{"formula": "C7H6N4O", "sg": "P-1", "xc": "rVV10", "calculated direct band gap [eV]": 2.036}
{"formula": "H4CdO2F2", "sg": "C2/m", "xc": "HSE06", "calculated direct band gap [eV]": 5.793}
{"formula": "HfLa2N2S2", "sg": "I4/mmm", "xc": "HSE06", "calculated direct band gap [eV]": 1.811}
{"formula": "Al4GaSc3N8", "sg": "Cm", "case": "+2% biaxial strain parallel to (010)", "xc": "HSE06", "calculated direct band gap [eV]": 4.431, "energy relative to the unstrained structure [meV/atom]": 9.202, "average in-plane normal stress (+ tensile, − compressive) [GPa]": 6.284}
{"formula": "InLaS2", "sg": "R-3m", "case": "-1.5% biaxial strain parallel to (0001)", "xc": "evGW0@r2SCAN", "calculated direct band gap [eV]": 3.051}
{"formula": "Nb2Rh2InSb", "sg": "I-42d", "xc": "MS2", "calculated direct band gap [eV]": 0.481}
{"formula": "C5H6O2", "sg": "P2_1/c", "case": "under 1.5 GPa pressure", "xc": "B1WC", "calculated direct band gap [eV]": 3.914}
{"formula": "SiGe7", "sg": "P-4m2", "xc": "SCAN", "calculated direct band gap [eV]": 0.596}